Computed values

SevenNet-0 (machine-learned potential) gives orthorhombic AlCu5Ni6 in Immm a Voigt–Reuss–Hill shear modulus of 54.76 GPa, a Hill Young's modulus E_H of 149.1 GPa, a Voigt-Reuss-Hill Poisson ratio ν_VRH of 0.361, a longitudinal acoustic velocity (polycrystalline average) of 5.448 km/s, a transverse elastic wave velocity in the polycrystal of 2.539 km/s and a Debye temperature derived from elastic moduli of 378.7 K.

PET-OMAD-S (machine-learned potential) predicts that Pt5PdGe2Si in Amm2 has a Voigt–Reuss–Hill shear modulus of 43.98 GPa, a Hill Young's modulus E_H of 123.2 GPa, a Voigt-Reuss-Hill Poisson ratio ν_VRH of 0.400, a longitudinal acoustic velocity (polycrystalline average) of 4.106 km/s, a transverse elastic wave velocity in the polycrystal of 1.676 km/s and a Debye temperature derived from elastic moduli of 230.1 K.

MACE-MPA-0 (machine-learned potential) gives SrBiO3 in R-3 a Voigt–Reuss–Hill shear modulus of 39.31 GPa, a Hill Young's modulus E_H of 104.5 GPa, a stiffness matrix element C11 of 185.4 GPa, a stiffness matrix element C12 of 93.93 GPa, a stiffness matrix element C13 of 64.03 GPa and a stiffness matrix element C33 of 129.8 GPa.

PET-OMat-S (machine-learned potential) predicts that monoclinic Cd2AgCu3Si2Te8 in C2 has a Voigt–Reuss–Hill shear modulus of 17.70 GPa, a Hill Young's modulus E_H of 46.98 GPa, a highest Γ-point phonon frequency of the simulation cell of 342.4 cm^-1, a ΔH_mix relative to Cu2CdSiTe4 (I-42m) and Ag2CdSiTe4 (I-42m) of 3.505 meV per atom, a Voigt-Reuss-Hill Poisson ratio ν_VRH of 0.327 and a longitudinal acoustic velocity (polycrystalline average) of 3.501 km/s.